According to r2SCAN, SnIn5Sr5 in P-6m2 has a real part of the dielectric function at 633 nm of -2.5 and an imaginary permittivity ε″ at 633 nm of 21. According to r²SCAN shifted to the HSE06 gap, HfZr2Au4Sn4 in I-42m has a calculated blueshift of the absorption onset from the bandgap of 0.63 eV, a photon energy hν at the 10 per micron onset of direct absorption of 1.51 eV, a 589 nm absorption coefficient due to k-conserving transitions of 66 per μm and a limiting efficiency of a 0.5-micrometre-thick solar cell based on the direct absorption spectrum of 10.1 %.